When the reaction Si-H* + HfCp(NMe2)3 → Si-NMe2* + HfH(C5H5)(NMe2)2 (ligand's swap with surface hydrogen) on 2×1-reconstructed Si(100) with each dimer atom terminated by one H (slab model with a 1.18 nm² lateral cell) is calculated with RPBE//r2SCAN+rVV10 (remark: not checked against measurements; a lower path may exist), the activation barrier (from the adsorbed state) is 1.91 eV, the transition-state energy (relative to the separated reactants) is 2.44 eV, the reverse barrier (from the adsorbed products) is 1.21 eV and the overall barrier (largest rise from any state to a later one, desorption included) is 2.44 eV.
When the reaction O-H* + Hf(OiPr)4 → O-Hf(OiPr)3* + iPrOH (Hf(OiPr)4 = tetraisopropoxohafnium) at a full inhibitor layer of (dimethylamino)trimethylsilane (bound by SiMe3(NMe2) + H* → SiC3H9* + C2H7N; 2.8 per nm²), less one molecule per cell, on amorphous SiO2 film surface with an areal OH density of 4.1/nm² (1.45 nm² of surface per supercell) is calculated with ωB97M-V//r2SCAN+rVV10 (remark: not checked against measurements; crowded by its periodic images; from a constrained structure, not a true saddle; one patch of a glass that a learned potential made; the slab has a lower form), the activation barrier (from the adsorbed state) is 0.15 eV.